Simulation summary

According to LAK on r2SCAN geometries, an O atom (bonded to 1 Ga and 2 Zn; 3.19 Å from the defect) at an O vacancy holding one H (charge +1; as H on metal; the missing O was bonded to 1 Ga and 2 Zn; nearest metals Zn at 2.1 Å, Ga at 2.2 Å, Zn at 2.5 Å, Zn at 3.3 Å and Ga at 3.8 Å) in amorphous InGaZnO4 of low density (5.53 g/cm³) (remark: such values missed their lab check; a learned potential made the glass; includes a lasting rearrangement of the glass) has a ¹⁷O NMR quadrupolar coupling parameter C_Q of 4.95 MHz.
At the DD-PBE0 on HSE06 geometries level, carbon incorporated on the silicon sublattice in β-trisilicon tetranitride (charge -3, spin 1/2, about C1 symmetry, nucleus: N with 3 Si at 1.66 to 1.89 Å, 2.51 Å from the atom with the most spin) (remark: this charge is never the stable one) shows an a_iso(¹⁴N) of 8.24 MHz, a nitrogen-14 anisotropic hyperfine parameter (A∥ − a)/2 of 2.01 MHz, a ¹⁴N quadrupole coupling constant e²qQ/h of -2.03 MHz and a Voronoi atomic spin population ρ of 0.035 electrons.
At the r2SCAN level, Al (Fm-3m) (in tension along [110], other stresses relaxed) shows a spacing of the Al-Al neighbours stretched most by the load at 0% strain in tension of 2.820 angstrom, a spacing of the Al-Al neighbours stretched most by the load at 1% strain in tension of 2.848 angstrom, a spacing of the Al-Al neighbours stretched most by the load at 2.5% strain in tension of 2.891 angstrom, a spacing of the Al-Al neighbours stretched most by the load at 5% strain in tension of 2.961 angstrom, a spacing of the Al-Al neighbours stretched most by the load at 7.5% strain in tension of 3.032 angstrom and a spacing of the Al-Al neighbours stretched most by the load at 10% strain in tension of 3.102 angstrom.
At the HSE06 on r2SCAN geometries level, an O atom (of a hydroxyl; neighbours In at 2.13 Å (which has 6 O), In at 2.18 Å (6 O), In at 2.25 Å (6 O); H at 0.975 Å; 0.98 Å from the defect) at interstitial H (charge +1; as a hydroxyl; nearest metals In at 2.4 Å, In at 2.5 Å, In at 2.6 Å, Ga at 3.1 Å and In at 3.1 Å) in In-Ga-Zn oxide (amorphous, 3:1:1 metal atomic ratio) (remark: such values missed their lab check; a learned potential made the glass) shows a ¹⁷O NMR quadrupolar coupling parameter C_Q of -5.49 MHz and an asymmetry parameter of the nuclear quadrupole interaction of 0.15.
According to rev-vdW-DF2, SiFN(CH3)2 adspecies on the Si termination of NbSi2(10-12) (remark: this method missed its lab check) has a formation energy relative to CH4(g), NH3(g), SiH4(g), HF(g) and H2(g) of -0.99 eV.
According to RPBE, the Cu monomer on Ru(0001) with a quarter of the first-layer atoms replaced by Ag (remark: not checked against measurements; the added element's arrangement is assumed) has a lowest hopping diffusion barrier of 0.425 eV.
According to rev-vdW-DF2, an adlayer of atomic Ni on Ni-terminated δ-Ni2Si(100) (axes b < a < c) (1.05 nm² cell) has an eΦ at an adsorbate coverage of 1.0 per nm² of 4.91 eV, an adsorbate Bader charge, averaged over the adlayer, at 1.0 adsorbates/nm² of -0.10 e, an eΦ at an adsorbate coverage of 22.9 per nm² of 4.95 eV and an adsorbate Bader charge, averaged over the adlayer, at 22.9 adsorbates/nm² of -0.07 e.
At the r2SCAN-D4//ωB97X-D3(BJ) level, the gas-phase dissociative ionization e⁻ + InCl(OEt) → In(OEt)⁺ + Cl + 2 e⁻ (remark: not checked against measurements) shows a 0 K thermochemical threshold energy of 10.40 eV.
According to RPBE-D3//r2SCAN+rVV10, EtOH adsorbed on bare bixbyite In2O3(111) (coverage 0.56 per nm², intact) has an adsorption energy E_ads (negative = exothermic) of -0.91 eV.
At the DLPNO-CCSD(T)/CBS//B3LYP-D4 plus ωB97M-V/SMD solvation level, the aqueous Si-Si bond oxidation reaction SiH2(OH)-SiH2F + H2O2 (cluster model of silicon) (3 further explicit waters, etchant at 1 mol/L, multistep oxidation) (remark: this method missed its lab check) shows a largest free energy barrier at 25 °C measured from the reactants or any preceding minimum of 72.0 kJ mol⁻¹ and a log10 of the Eyring rate constant per bond (s⁻¹) at 25 °C and 1 M etchant of 0.2.
According to transition-state theory on rev-vdW-DF2//r2SCAN+rVV10, (diisopropylamino)silane adsorbed on a full inhibitor layer of (dimethylamino)trimethylsilane (bound by SiMe3(NMe2) → SiC5H14N* + ½ H2; 2.0 per nm²), less one molecule per cell, on clean W(110) surface (1.48 nm² cell) (remark: not checked against measurements; with estimated vibrations) has an Arrhenius activation energy of molecular desorption at 250 °C of 3.15 eV, a log10 of the first-order rate constant for molecular desorption in s⁻¹ at 150 °C of -18.8, a log10 of the first-order rate constant for molecular desorption in s⁻¹ at 250 °C of -11.6 and a log10 of the first-order rate constant for molecular desorption in s⁻¹ at 350 °C of -6.7.
According to harmonic transition-state theory on optB88-vdW//rev-vdW-DF2, the Al(C2H5)3Cl* + Ta(CH3)3Cl* → Ta(C2H5)(CH3)3Cl* + Al(C2H5)2Cl* step on the (110) surface of Al3Ta with Al termination (remark: the same calculation in rev-vdW-DF2 missed its lab check on barriers; the barrier may be too low, as DFT didn't follow the whole path; a much lower path may exist; an earlier saddle may be higher) has a log10 of the site-normalized forward rate constant in s⁻¹ at unit coverages, 200 °C of -8.7, a log10 of the site-normalized forward rate constant in s⁻¹ at unit coverages, 300 °C of -5.1, a log10 of the site-normalized forward rate constant in s⁻¹ at unit coverages, 400 °C of -2.5 and a 300 °C reverse rate constant per site at unit coverages, log10(k/s⁻¹) of 1.4.
According to r2SCAN, Cu at the Σ19 (116)[1-10] symmetric tilt grain boundary in bcc Mo (substituting for Mo 0.9 Å from the boundary plane, one solute atom per 0.61 nm²) (remark: this method missed its lab check) has an E_seg relative to a substitutional site in bulk Mo (negative if bound) of -1.22 eV.
According to LC-ωPBE-D3(BJ)/SMD//B3LYP-D4, aqueous Si–O hydrolysis (cluster: Si(OSiH3)F2-OSiH3, model for: SiO2, reagent: H2O, assisting species: HF) (3 further explicit waters, etchant at 1 mol/L, associative path) (remark: this method missed its lab check) has a ΔG of adduct intermediate IM4 with respect to the separate reactants at 25 °C of 57.8 kJ mol⁻¹, a free energy of the Si–O bond-breaking transition state TS4 relative to the isolated reactants at 25 °C of 61.4 kJ mol⁻¹ and a relative Gibbs energy of the post-reaction complex (25 °C, separated reactants as zero) of 38.7 kJ mol⁻¹.
At the RPBE at r2SCAN's lattice level, fluorine incorporated on the oxygen sublattice in quartz (silicon(IV) oxide) (P3_221) (charge -1, C1 symmetry) shows a bond length r(F–Si) in the defect centre of 1.726 angstrom.
According to ωB97M-V//ωB97X-D3(BJ), the gas-phase ion-pair formation e⁻ + BCl2(NEtMe) → BCl(NEtMe)⁺ + Cl⁻ + e⁻ (remark: not checked against measurements) has a 0 K thermochemical threshold energy of 7.78 eV.
According to r2SCAN+rVV10, a substrate-free Hf0.5Zr0.5O2 film with a thickness of 4 cation layers, cut parallel to the (111) plane of the polar Pca21 crystal (polar axis c, Hf and Zr in alternate planes, with 4 H2O taken up on each face and 1 × (H⁺ taken off on the positive face and H⁺ added on the negative face) per 45 Å² cell) (remark: the same calculation in HSE06 missed its lab check; some molecules are loosely bound and turn easily; sensitive to the arrangement of H; the k-mesh can miss a band edge) has a bulk-referenced IP on the positive side of the polarization of 5.93 eV and an IP (bulk VBM, P⁻ surface) of 5.32 eV.
At the r2SCAN+rVV10 level, the reaction [C4H9S]* + Hf(OtBu)4 → OtBu* + [C4H9S]Hf(OtBu)3* (Hf(OtBu)4 = tetrakis(tert-butoxo)hafnium) at a full inhibitor layer of butanethiol (bound by BuSH → C4H9S* + ½ H2; 6.1 per nm²), less one molecule per cell, on clean Cu(111) surface (1.48 nm² cell) (remark: not checked against measurements; a product has no bond to the surface, and might desorb; a surface atom is drawn up, over an unknown barrier; the separated products may be too high) shows an overall energy change of reaction from isolated reactants to isolated products of 4.57 eV.
According to ωB97X-D3(BJ), the gas-phase reaction RuO4 + cyclo[NHSiH2NHSiH2] → RuO3(cyclo[NSiH2NHSiH2])(OH) (second reactant: a molecular model of a silazane ring of two Si; surface modeled: silicon nitride) (remark: a structure keeps a stray imaginary mode; spin-contaminated) has a Δ‡S at 298 K and 1 bar (singlet PES, referenced to separated reactants) of -152.2 J/(mol K) and a ZPE(TS) − ΣZPE(isolated reactants) for the singlet path of -10.0 kJ mol⁻¹.
At the HSE06 on r2SCAN geometries level, InP (F-43m) with Cd on 6.25% of the In sites (1.2×10²¹ cm⁻³) (periodic array of neutral dopants, at the undoped r2SCAN+rVV10 lattice, no spin-orbit coupling) (remark: this method missed its lab check) shows an energy upshift ΔE of the fundamental absorption edge of 0.485 eV, a hole optical effective mass of 0.523 m_e and an unscreened plasma energy ħω_p of 1.80 eV.
According to RPBE, GaCuZr (P6_3/mmc) (remark: not checked against measurements; the lattice has imaginary phonons at 295 K in one or more functionals) has a total Fermi surface area, summed over both spins of 28.5 Å⁻², an average Fermi velocity of 3.87 ×10⁵ m/s and a density of states at the Fermi level of 0.931 states/(eV atom).
According to r2SCAN-D4//ωB97X-D3(BJ), gaseous CuF(OH) (name: fluoro(hydroxo)copper) (remark: not checked against measurements; a ground state's spin is unsure) has an adiabatic ionization energy of 11.14 eV.
At the transition-state theory on optB88-vdW//r2SCAN+rVV10 level, tricarbonyl(2,3-dimethylbutadiene)ruthenium adsorbed on a full inhibitor layer of ethanol (bound by EtOH → C2H5O* + ½ H2; 6.7 per nm²) on bare TiN(100) surface (1.78 nm² cell) (remark: not checked against measurements; with estimated vibrations) shows a log10 of the first-order rate constant for molecular desorption in s⁻¹ at 150 °C of 12.8.
At the LC-ωPBE-D3(BJ)/SMD//B3LYP-D4 level, the aqueous-phase scission of the Si-O linkage by OH⁻ in the Si(CH3)2(OH)-OSi(OH)3 cluster representing an organosilicate low-κ dielectric (3 further explicit waters, etchant at 1 mol/L, associative path) (remark: this method missed its lab check) shows a ΔG of the reactant complex vs. separated reactants (25 °C) of -19.0 kJ mol⁻¹, a ΔG‡(TS1) vs. separated reactants (Si–O formation, 25 °C) of 57.7 kJ mol⁻¹, a ΔG(separated reactants → intermediate adduct) at 25 °C of 49.1 kJ mol⁻¹, a ΔG‡(TS2) with respect to the separated reactants for Si–O bond scission at 25 °C of 64.0 kJ mol⁻¹ and a relative Gibbs energy of the post-reaction complex (25 °C, separated reactants as zero) of 1.8 kJ mol⁻¹.